Computed values

When LiSbS3 [R3c] is calculated with PBEsol, the direction-averaged hole mass mh (harmonic mean) is 0.737 m0. When LiAgCl2 [R-3m] is calculated with PET-MAD-S 1.6 (machine-learned potential) (remark: without LO-TO splitting), the maximum zone-center phonon frequency (no LO-TO splitting) is 276 cm⁻¹. When Ag2CuSn [P-6m2] (at 12 GPa) is calculated with PBEsol, the atomic volume is 15.9 Å^3/atom. When TaVSe4 [P-6m2] is calculated with PBE+D3(BJ), the net spin moment is 0.15 μB/atom.